Compound; Symmetry; Case; Theory; Remark; Result; experiment
NiSi (nickel monosilicide); Pnma, #62; (110) surface, outer planes as cut: Si/Si/Ni2/Si at depths of 0.0/0.4/0.9/1.4 Å, axes: 5.2 × 3.4 × 5.6 Å; rev-vdW-DF2; not checked against measurements; work function 4.75 eV; NiSi (Pnma): work function 4.82 eV
low-density non-crystalline InGaZnO4 (mass density 5.24 g/cm³); -; "O atom (bonded to 2 Ga and 2 Zn; 2.83 Å from the defect) at an O vacancy holding two H (charge 0; as two H on metals; the missing O was bonded to 2 Ga and 1 Zn; nearest metals Zn at 1.7 Å, Ga at 2.0 Å, Ga at 2.7 Å, Zn at 2.8 Å and Zn at 3.5 Å)"; HSE06 on r2SCAN geometries; "such values missed their lab check; a learned potential made the glass; includes a lasting rearrangement of the glass"; quadrupole coupling C_Q of ¹⁷O 2.57 MHz; -
chlorine-passivated Si0.5Ge0.5(100)-2×1 surface with a single Cl bonded to every dimer atom; -; "etch step (*Ge)2SiCl2 + HCl(g) → (*Ge)SiCl3 + *GeH (HCl breaking the Si-Ge back bond; once the site has reacted with 1 HCl), 1.22 nm² slab cell, reaction at the Si with starting bonds of 2.05 and 2.07 Å to Cl and 2.40 and 2.41 Å to Ge, of which the 2.41 Å one is cleaved"; HSE06-D3(BJ)//r2SCAN+rVV10; "r2SCAN+rVV10 missed its lab check on barriers; includes the strain of a crowded layer; one random arrangement of the alloy; other bonds change too"; reverse barrier 0.91 eV; -
PCl3 adsorbed on bare C54-TiSi2(001); -; coverage 0.64 per nm², intact; r2SCAN+rVV10; "the thin slab distorts; the surface is metastable, as it has a lower form; at best metastable, as a reacted form is lower in r2SCAN+rVV10"; "shortest bond from adsorbate P to surface Ti 2.45 Å; largest change in P-Cl bond length on adsorption 0.036 Å"; -